Calculations on strontium magnesium diphosphate [No. 5] with GGA-PBEsol yield an electron band mass of 0.46 m₀.

With HSE06, we obtain for NaMnCl3 [R-3] (remark: doubtful) an electron band mass of 3.06 m₀.